Computed values

With optB88-vdW//rev-vdW-DF2, we obtain for OH on Si-terminated CoSi2(111) with 9.9 N atoms per nm² preadsorbed (1.12 nm² cell) (remark: the same calculation in rev-vdW-DF2 missed its lab check on clean surfaces; the surface itself rearranges; the layer rearranges into a higher form than its reference, and a lower one may exist; may include a further rebuilding of the surface) a formation energy (reference species: H2O(g), H2(g)) of -2.39 eV and a ΔE_ads relative to the clean surface (positive = weaker adsorption) of -1.63 eV.
Calculations on an interstitial O2 molecule in 4:2:3 amorphous In-Ga-Zn oxide (ratio In:Ga:Zn) (at a site beside a void where it rests at charge 0 as a triplet O2 molecule, with O bonded to Zn at 2.32 Å, Zn at 2.37 Å, and O bonded to Zn at 2.23 Å, Fermi level at the conduction band minimum, against O2 gas) with DFT-r2SCAN (remark: a learned potential made the glass; not checked against measurements, and a related check on crystals missed; without dispersion; one site in one model; in a larger cell the conduction band may take its electrons) yield a formation energy of the defect in the -2 charge state of 0.32 eV.
With RPBE//rev-vdW-DF2, we obtain for CH2CH2OH on CH2CHCH2-precovered Rh(111) (3.0 CH2CHCH2/nm²) (1.01 nm² cell) (remark: the same calculation in rev-vdW-DF2 missed its lab check on clean surfaces) a formation energy referenced to gas-phase CH4, H2O and H2 of 3.30 eV and a ΔE_ads relative to the clean surface (positive = weaker adsorption) of 0.67 eV.
Calculations on interstitial C near the interface of Al2O3 on 4H-SiC(0001) (5.4 Å into the 4H-SiC from interface 2, the C face, (000-1), of 4H-SiC against Al2O3, bonded to 1 C + 2 Si at charge +2, bonded to 4 Si at charge -2, Fermi level at the VBM of 4H-SiC, against graphite) with DFT-HSE06 (remark: one site in one model; not checked against measurements) yield a formation energy, charge state +1 of 4.73 eV and a formation energy, charge state 0 of 6.31 eV.
Calculations on N-on-O substitutional defect near the amorphous HfO2/amorphous InGaZn4O7 heterointerface (6.5 Å into the amorphous InGaZn4O7 from interface 2, at a site bonded to 1 Ga + 1 In + 2 Zn, Fermi level at the VBM of amorphous InGaZn4O7, against N2 molecules and O2 molecules) with DFT-HSE06 (remark: one site in one model; includes a wider rearrangement of the stack; not converged with the cell's size; an unsure charge correction; not checked against measurements) yield a formation energy, charge state +5 of -5.17 eV, a formation energy, charge state +4 of -2.58 eV and a formation energy, charge state +3 of -0.76 eV.
Calculations on COOH adsorbed on Al/Ru-terminated RuAl(110) with r2SCAN+rVV10//rev-vdW-DF2 (remark: the same calculation in rev-vdW-DF2 missed its lab check; the slab's lower magnetic state isn't used) yield a formation energy referenced to gas-phase H2O, CH4 and H2 of 1.10 eV.
Calculations on interstitial O near the interface of amorphous Al2O3 on amorphous In3GaZn2O8 (6.2 Å into the amorphous In3GaZn2O8 from interface 2, bonded to 1 In + 2 O at charge +2, bonded to 2 In + 1 Zn at charge -2, Fermi level at the VBM of amorphous In3GaZn2O8, against O2 molecules) with DFT-HSE06 (remark: one site in one model; the defect moves or rebonds away from this site; not converged with the cell's size; its depth differs with its charge; not checked against measurements) yield a formation energy, charge state -2 of 4.00 eV.
With HISS, we obtain for an Al vacancy in the near-interface region of SiO2 on polar-face Al0.25Ga0.75N (3.1 Å into the Al0.25Ga0.75N from interface 1, the metal face, (0001), of Al0.25Ga0.75N against SiO2, at a site bonded to 4 N, Fermi level at the VBM of Al0.25Ga0.75N, against fcc Al) (remark: one site in one model; the defect moves or rebonds away from this site; a hybrid's energy for a metal is a doubtful reference; not checked against measurements) a formation energy, charge state +2 of 7.63 eV.
With r2SCAN+rVV10//rev-vdW-DF2, we obtain for CH3N(CH3)CH2CH2NCH3 adsorbed on Al-terminated NiAl(100) (remark: the same calculation in rev-vdW-DF2 missed its lab check) a formation energy referenced to gas-phase CH4, NH3 and H2 of 3.18 eV.
Calculations on an interstitially incorporated N2 molecule in amorphous gallium-zinc oxide (Ga:Zn molar ratio of 2:1) (at a site beside a void where it rests at charge 0 as an N2 molecule, with N bonded to no metal, and N bonded to no metal, Fermi level at the conduction band minimum, against N2 gas) with HISS (remark: a learned potential made the glass; not checked against measurements; without dispersion; one site in one model) yield a formation energy of the defect in the 0 charge state of 0.88 eV.
With HISS, we obtain for interstitial O near SiO2 on Si-strained Si0.75Ge0.25(001) (1.7 Å into the Si0.75Ge0.25 from interface 1, bonded to 3 Si at charge +2, bonded to 2 Si at charge 0, Fermi level at the VBM of Si0.75Ge0.25, against O2 molecules) (remark: one site in one model; its rebonding leaves an atom further out short of a bond; not checked against measurements) a formation energy, charge state +1 of -3.40 eV.
With optB88-vdW//rev-vdW-DF2, we obtain for WO adsorbed on (112)-oriented, Si-terminated tetragonal WSi2 after prior adsorption of 12.1 O atoms/nm² (1.24 nm² cell) (remark: the same calculation in rev-vdW-DF2 missed its lab check on clean surfaces; the surface itself rearranges; the layer rearranges into a higher form than its reference, and a lower one may exist; may include a further rebuilding of the surface) a reaction energy of formation from solid tungsten, gaseous H2O and gaseous H2 of 1.62 eV and a ΔE_ads relative to the clean surface (positive = weaker adsorption) of 2.13 eV.
Calculations on CHCHCHCH* on Al-terminated Ni2Al3(10-11) with optB88-vdW//rev-vdW-DF2 (remark: the same calculation in rev-vdW-DF2 missed its lab check) yield a formation energy (reference species: CH4(g), H2(g)) of 3.67 eV.
Calculations on HCOO on C2H5-precovered Ru(10-15) (5.9 C2H5/nm²) (1.35 nm² cell) with r2SCAN+rVV10//rev-vdW-DF2 (remark: the same calculation in rev-vdW-DF2 missed its lab check on clean surfaces; the layer rearranges into a higher form than its reference, and a lower one may exist; the layer has a lower arrangement that the search missed; the search may have missed a lower arrangement of the layer) yield a formation energy referenced to gas-phase H2O, CH4 and H2 of 0.90 eV and a ΔE_ads relative to the clean surface (positive = weaker adsorption) of 0.81 eV.
Calculations on Zr(CH3)2Cp adsorbed on Al-terminated D023-ZrAl3(110) with rev-vdW-DF2 (remark: this method missed its lab check) yield a reaction energy of formation from solid zirconium, gaseous CH4 and gaseous H2 of 4.46 eV.
With DD-PBE0, we obtain for V_O containing one H in amorphous In_1Sn_1Zn_1O_x (mean over sites, Fermi level at the conduction band minimum, against ½O2 and ½H2) (remark: a learned potential made the glass; not checked against measurements; some of its traps are shallow in r2SCAN, and may ionise in a larger cell; at some sites another trap is over 1 eV lower) a formation energy of the defect in the -1 charge state of 4.41 eV.